Calculated properties

ωB97X-D3(BJ) gives the gas-phase formation of GeH<sub>3</sub>SiCl<sub>3</sub> and H<sub>2</sub> from GeH<sub>4</sub> and SiHCl<sub>3</sub> by silylation a ΔS<sub>rxn</sub> at 298 K and 1 bar of -17.2 J/(mol K) and a zero-point energy difference (products minus reactants) of -12.2 kJ mol⁻¹.
ωB97X-D3(BJ) gives the protolytic elimination of HCl from ScCl2F + HF to form ScClF2 in the gas phase a ΔS<sub>rxn</sub> at 298 K and 1 bar of 3.3 J/(mol K) and a zero-point energy difference (products minus reactants) of -4.9 kJ mol⁻¹.
ωB97X-D3(BJ) gives the insertion channel of the gas-phase GeH<sub>2</sub> + SiBr<sub>4</sub> reaction leading to GeH<sub>2</sub>BrSiBr<sub>3</sub> a ΔS<sub>rxn</sub> at 298 K and 1 bar of -140.5 J/(mol K) and a zero-point energy difference (products minus reactants) of 14.3 kJ mol⁻¹.
ωB97X-D3(BJ) predicts that the gas-phase reaction CoCp(CO)2 + SiF(OSiH3)3 → CoF(CO)2 + Si(OSiH3)3(cyclo[CHCHCHCHCH]) (second reactant: a molecular model of a fluoride; surface modeled: silica) has a ΔS<sub>rxn</sub> at 298 K and 1 bar of 30.4 J/(mol K) and a zero-point energy difference (products minus reactants) of -10.6 kJ mol⁻¹.